C diffusing interstitially in Ti2AlN in P63/mmc, hexagonal (C sitting on an N site, N displaced, lowest-diffusivity direction, parallel to [001]) was studied in RPBE + harmonic transition-state theory on rescaled r²SCAN geometries and vibrations (remark: not checked against measurements; the lowest interstitial has a host atom off its site, which may take a high barrier to reach; in the undisturbed crystal it would dissolve less, bind to vacancies more strongly and perhaps move faster; reaching this path from the most stable site may cost more), where its log₁₀[D(100 °C)/(m² s⁻¹)] equals -64.0, its log₁₀[D(400 °C)/(m² s⁻¹)] equals -38.0, its log₁₀[D(800 °C)/(m² s⁻¹)] equals -25.9, its diffusion activation energy Q (from the slope of the Arrhenius plot at 400 °C) equals 4.32 eV and its log₁₀ of the diffusivity prefactor in m²/s at 400 °C equals -5.6. an additional Cl atom in a-Ta50C25N25 (averaged over structural models, excluding tunneling) was studied in PBEsol + harmonic transition-state theory on rescaled r²SCAN geometries and vibrations (remark: not checked against measurements; a site's energy may be too low, if the glass itself settled; a most stable site has a host atom moved to another place, and a lower one may have been missed; mostly host atoms move at a saddle, so the prefactor is poor; the glass itself settled at a site, which makes this unsure; for H in metallic glasses such barriers are mostly above the measured ones; a learned potential made the glass; may be off by several orders of magnitude), where its diffusion coefficient at 25 °C as log₁₀(D/(m²/s)) equals -82.8, its diffusion coefficient at 100 °C as log₁₀(D/(m²/s)) equals -67.6 and its diffusion coefficient at 400 °C as log₁₀(D/(m²/s)) equals -40.6. Within RPBE + harmonic transition-state theory on rescaled r²SCAN geometries and vibrations, P diffusing interstitially in vanadium disilicide (VSi2) in P6222, hexagonal (via kick-out of Si by P, along the slowest diffusion direction, in the (001) plane) (remark: not checked against measurements; one saddle of the network is mostly a move of host atoms, with an assumed prefactor; a lower path may have been missed; most of the impurity would be trapped at vacancies, so a measured diffusivity would be lower) is found to have a log₁₀[D(100 °C)/(m² s⁻¹)] of -22.8, a log₁₀[D(400 °C)/(m² s⁻¹)] of -15.4, a log₁₀[D(800 °C)/(m² s⁻¹)] of -12.0, a diffusion activation energy Q (from the slope of the Arrhenius plot at 400 °C) of 1.23 eV and a log₁₀ of the diffusivity prefactor in m²/s at 400 °C of -6.2. Within RPBE + harmonic transition-state theory on rescaled r²SCAN geometries and vibrations, P diffusing interstitially in cobalt monosilicide (CoSi) in P213, cubic (at the energy minimum P displaces one Si atom and sits on its lattice site) (remark: not checked against measurements; the barrier for three-dimensional diffusion is at rougher settings; one hop wasn't confirmed by a DFT saddle, so a barrier may be higher; most of the impurity would be trapped at vacancies, so a measured diffusivity would be lower; reaching this path from the most stable site may cost more) is found to have a log₁₀[D(100 °C)/(m² s⁻¹)] of -16.1, a log₁₀[D(400 °C)/(m² s⁻¹)] of -12.1, a log₁₀[D(800 °C)/(m² s⁻¹)] of -10.2, a diffusion activation energy Q (from the slope of the Arrhenius plot at 400 °C) of 0.67 eV and a log₁₀ of the diffusivity prefactor in m²/s at 400 °C of -7.1. Ar migration by the interstitial mechanism in TiAl in P4/mmm (in the fastest direction, within the (001) plane) was studied in r²SCAN+rVV10 + harmonic transition-state theory on rescaled r²SCAN geometries and vibrations (remark: not checked against measurements; run without spin, though r2SCAN would give the crystal moments; most of the impurity would be trapped at vacancies, so a measured diffusivity would be lower; reaching this path from the most stable site may cost more), where its log₁₀[D(100 °C)/(m² s⁻¹)] equals -22.6, its log₁₀[D(400 °C)/(m² s⁻¹)] equals -15.3, its log₁₀[D(800 °C)/(m² s⁻¹)] equals -11.8, its diffusion activation energy Q (from the slope of the Arrhenius plot at 400 °C) equals 1.22 eV and its log₁₀ of the diffusivity prefactor in m²/s at 400 °C equals -6.2. Within PBEsol + harmonic transition-state theory on rescaled r²SCAN geometries and vibrations, an additional B atom in a-Ru50Ta50 (averaged over structural models, excluding tunneling) (remark: not checked against measurements; one hop may have a higher saddle; an unconverged hop may be higher; a learned potential made the glass; may be off by several orders of magnitude) is found to have a diffusion coefficient at 25 °C as log₁₀(D/(m²/s)) of -40.4, a diffusion coefficient at 100 °C as log₁₀(D/(m²/s)) of -33.6 and a diffusion coefficient at 400 °C as log₁₀(D/(m²/s)) of -21.6. an extra F atom in amorphous Ta50C25N25 (mean over cells, no tunneling) was studied in r²SCAN + harmonic transition-state theory (remark: not checked against measurements; a site's energy may be too low, if the glass itself settled; a most stable site has a host atom moved to another place, and a lower one may have been missed; an unconverged hop may be higher; the glass itself settled at a site, which makes this unsure; for H in metallic glasses such barriers are mostly above the measured ones; a learned potential made the glass; may be off by several orders of magnitude), where its diffusion coefficient at 25 °C as log₁₀(D/(m²/s)) equals -53.6, its diffusion coefficient at 100 °C as log₁₀(D/(m²/s)) equals -44.2 and its diffusion coefficient at 400 °C as log₁₀(D/(m²/s)) equals -27.6. Within RPBE + harmonic transition-state theory on rescaled r²SCAN geometries and vibrations, Ar diffusing interstitially in rhodium silicide (RhSi) in Pnma, orthorhombic (in its stable configuration Ar displaces Si and occupies its site, along [010], where diffusion is fastest) (remark: not checked against measurements; the small cell strains the interstitial, raising its energy; the small cell strains the saddle, raising its energy; one saddle of the network is mostly a move of host atoms, with an assumed prefactor; a lower path may have been missed; most of the impurity would be trapped at vacancies, so a measured diffusivity would be lower) is found to have a log₁₀[D(100 °C)/(m² s⁻¹)] of -24.5, a log₁₀[D(400 °C)/(m² s⁻¹)] of -16.7, a log₁₀[D(800 °C)/(m² s⁻¹)] of -13.1, a diffusion activation energy Q (from the slope of the Arrhenius plot at 400 °C) of 1.29 eV and a log₁₀ of the diffusivity prefactor in m²/s at 400 °C of -7.0. Within RPBE + harmonic transition-state theory on rescaled r²SCAN geometries and vibrations, F migration by the interstitial mechanism in Ta2C in P-3m1 (in the fastest direction, within the (001) plane) (remark: not checked against measurements; one saddle of the network is mostly a move of host atoms, with an assumed prefactor) is found to have a log₁₀[D(100 °C)/(m² s⁻¹)] of -27.7, a log₁₀[D(400 °C)/(m² s⁻¹)] of -18.1, a log₁₀[D(800 °C)/(m² s⁻¹)] of -13.7, a diffusion activation energy Q (from the slope of the Arrhenius plot at 400 °C) of 1.60 eV and a log₁₀ of the diffusivity prefactor in m²/s at 400 °C of -6.2. Within r²SCAN + harmonic transition-state theory, an additional Cl atom in a-W4N (averaged over structural models, excluding tunneling) (remark: not checked against measurements; a most stable site has a host atom moved to another place, and a lower one may have been missed; an unconverged hop may be higher; mostly host atoms move at a saddle, so the prefactor is poor; for H in metallic glasses such barriers are mostly above the measured ones; a learned potential made the glass; may be off by several orders of magnitude) is found to have a diffusion coefficient at 25 °C as log₁₀(D/(m²/s)) of -60.8, a diffusion coefficient at 100 °C as log₁₀(D/(m²/s)) of -49.9 and a diffusion coefficient at 400 °C as log₁₀(D/(m²/s)) of -30.8. He diffusing interstitially in purple plague (AuAl2) in Fm-3m, cubic (via a kick-out step in which He replaces a lattice Al atom) was studied in RPBE + harmonic transition-state theory on rescaled r²SCAN geometries and vibrations (remark: not checked against measurements), where its log₁₀[D(100 °C)/(m² s⁻¹)] equals -34.6, its log₁₀[D(400 °C)/(m² s⁻¹)] equals -21.5, its log₁₀[D(800 °C)/(m² s⁻¹)] equals -15.4, its diffusion activation energy Q (from the slope of the Arrhenius plot at 400 °C) equals 2.18 eV and its log₁₀ of the diffusivity prefactor in m²/s at 400 °C equals -5.2. F migration by the interstitial mechanism in MoC in P-6m2 (on the way F takes a site of C and pushes that atom out, in the fastest direction, along [001]) was studied in PBEsol + harmonic transition-state theory on rescaled r²SCAN geometries and vibrations (remark: not checked against measurements; most of the impurity would be trapped at vacancies, so a measured diffusivity would be lower), where its log₁₀[D(100 °C)/(m² s⁻¹)] equals -42.0, its log₁₀[D(400 °C)/(m² s⁻¹)] equals -26.2, its log₁₀[D(800 °C)/(m² s⁻¹)] equals -18.8, its diffusion activation energy Q (from the slope of the Arrhenius plot at 400 °C) equals 2.62 eV and its log₁₀ of the diffusivity prefactor in m²/s at 400 °C equals -6.5.